DFT results

According to DFT-r2SCAN, La₂CuIn₂ in C2/m, monoclinic has a L* of 78, an a* of -2, a CIE b* of 5 and a C* (CIELAB color) of 5.
At the DFT-r2SCAN level, YNiCuSn in F-43m shows a L* of 77, an a* of 6, a CIE b* of 7 and a C* (CIELAB color) of 9.
At the DFT-r2SCAN level, Ti2TaIr in P42/mmc shows a L* of 84, an a* of -3, a CIE b* of 5 and a C* (CIELAB color) of 6.
According to DFT-r2SCAN, La₂Rh₂Al in Cmce, orthorhombic has a L* of 76, an a* of 2, a CIE b* of -2 and a C* (CIELAB color) of 2.
At the DFT-r2SCAN level, L21 Co₂VSi shows a L* of 76, an a* of -1, a CIE b* of -11 and a C* (CIELAB color) of 11.
According to DFT-r2SCAN, YMgNi₄Sn₂ in R3̄m, rhombohedral has a L* of 76, an a* of -1, a CIE b* of 13 and a C* (CIELAB color) of 13.
According to r²SCAN+rVV10, Y₂Sc₂BiSb in I4mm, tetragonal has a L* of 64, an a* of 3, a CIE b* of -9 and a C* (CIELAB color) of 9.
According to DFT-r2SCAN, Ca3RhN3 in Cmcm has a L* of 58, an a* of 5, a CIE b* of -7 and a C* (CIELAB color) of 8.
At the DFT-r2SCAN level, Sm₂Ni₂In in Cmmm, orthorhombic shows a L* of 79, an a* of 1, a CIE b* of 3 and a C* (CIELAB color) of 3.
According to DFT-r2SCAN, MgHf₃Zr₂N₆ in C2/m, monoclinic has a L* of 88, an a* of -9, a CIE b* of 33 and a C* (CIELAB color) of 35.
At the DFT-r2SCAN level, ZrMn₃Rh₄ in Im3̄m, cubic shows a L* of 77, an a* of -1, a CIE b* of 3 and a C* (CIELAB color) of 3.
At the DFT-r2SCAN level, Nb₄InB₂S in P6̄m2, hexagonal shows a L* of 74, an a* of 2, a CIE b* of -1 and a C* (CIELAB color) of 2.
According to DFT-r2SCAN, ScMg₂Pd in F4̄3m, cubic has a L* of 74, an a* of 1, a CIE b* of 3 and a C* (CIELAB color) of 3.
At the DFT-r2SCAN level, Pd₁₅In₄Bi in P4/mmm, tetragonal shows a L* of 84, an a* of 0.00, a CIE b* of 2 and a C* (CIELAB color) of 2.
According to DFT-r2SCAN, Ba₂MgPt₂ in Immm, orthorhombic has a L* of 71, an a* of 6, a CIE b* of 3 and a C* (CIELAB color) of 7.
At the DFT-r2SCAN level, Zr₃Pd₂ZnAl₃ in P6̄2m, hexagonal shows a L* of 79, an a* of 2, a CIE b* of 0.00 and a C* (CIELAB color) of 2.
At the r²SCAN+rVV10 level, Y₆SbTe₅ in C2/m, monoclinic shows a L* of 45, an a* of 13, a CIE b* of -13 and a C* (CIELAB color) of 18.
At the DFT-r2SCAN level, Y₂Rh₄IrB₄ in Fmmm, orthorhombic shows a L* of 77, an a* of -1, a CIE b* of 6 and a C* (CIELAB color) of 6.
According to DFT-r2SCAN, Ti₂CTe in P6₃/mmc, hexagonal has a L* of 71, an a* of -2, a CIE b* of 2 and a C* (CIELAB color) of 3.
At the r²SCAN+rVV10 level, MgXe₂ in P4/nmm, tetragonal shows a L* of 80, an a* of -4, a CIE b* of 13 and a C* (CIELAB color) of 13.
At the DFT-r2SCAN level, WRu₃ in P6₃/mmc, hexagonal shows a L* of 83, an a* of 0.00, a CIE b* of 0.00 and a C* (CIELAB color) of 0.00.
According to DFT-r2SCAN, LaAu₄Al in Cmmm, orthorhombic has a L* of 81, an a* of -1, a CIE b* of 22 and a C* (CIELAB color) of 22.
At the DFT-r2SCAN level, Nb₆Mo₅Ru in Immm, orthorhombic shows a L* of 81, an a* of 1, a CIE b* of 3 and a C* (CIELAB color) of 3.
At the DFT-r2SCAN level, LaAu2Ge2 in P4/nmm shows a L* of 79, an a* of -1, a CIE b* of 1 and a C* (CIELAB color) of 1.
According to DFT-r2SCAN, Au₆Zn₆Ga in P6/mmm, hexagonal has a L* of 89, an a* of 1, a CIE b* of 1 and a C* (CIELAB color) of 2.
At the DFT-r2SCAN level, ZrBeHg in Cmcm shows a L* of 85, an a* of -3, a CIE b* of -3 and a C* (CIELAB color) of 4.
At the DFT-r2SCAN level, La₂Cu₄ZnSi₃ in P4̄m2, tetragonal shows a L* of 73, an a* of 3, a CIE b* of -1 and a C* (CIELAB color) of 3.
According to DFT-r2SCAN, Sc₄Hf₄Zr in C2/m, monoclinic has a L* of 79, an a* of -2, a CIE b* of 1 and a C* (CIELAB color) of 2.
According to DFT-r2SCAN, Mn₂RhIr in I4/mmm, tetragonal has a L* of 84, an a* of -1, a CIE b* of -4 and a C* (CIELAB color) of 4.
According to DFT-r2SCAN, Nb₃Mo in Fm3̄m, cubic has a L* of 81, an a* of 0.00, a CIE b* of -1 and a C* (CIELAB color) of 1.
According to DFT-r2SCAN, La2AgZn3 in Fmmm has a L* of 85, an a* of -3, a CIE b* of 10 and a C* (CIELAB color) of 10.
At the DFT-r2SCAN level, Mg₅Ag₄Ga₄ in I4/m, tetragonal shows a L* of 92, an a* of 0.00, a CIE b* of -1 and a C* (CIELAB color) of 1.